{"formula": "orthorhombic (Pca2_1) Hf0.5Zr0.5O2(001) ferroelectric capacitor with W(110) electrodes at zero bias", "case": "8 cation layers thick, ordered alloy under +2% biaxial strain, bcc W strained to match the film, abrupt interfaces, single domain, polarization relative to cubic fluorite", "xc": "TASK on r2SCAN+rVV10 geometries", "remark": "not checked against measurements", "Ez in the film (+z along the out-of-plane polarization) [MV/cm]": 2.3}